compound & space group & method & remark & result \\
\hline
monoclinic Nb$_2$Mo$_2$CN$_3$ & Pm, No. 6 & DFT (PBEsol) & without LO-TO splitting & top zone-centre optical mode 682 cm-1 \\
tetragonal Ti-Al compound Ti$_7$Al & P4/mmm, No. 123 & DFT (PBEsol) & - & resistivity ρ at 300 K 92.3 μΩ·cm \\